First-principles data

r²SCAN+rVV10//rev-vdW-DF2 predicts that Ru(CH2CHCH2)2(cod) adsorbed on Ru(0001) precovered with 7.5 NH per nm² (1.59 nm² cell, cod: 1,5-cyclooctadiene) (remark: the same calculation in rev-vdW-DF2 missed its lab check on clean surfaces; it may split as it lands; the layer has a lower arrangement that the search missed; it binds differently on the clean surface) has a shift in adsorption energy vs. the clean surface (positive if weaker) of 0.80 eV.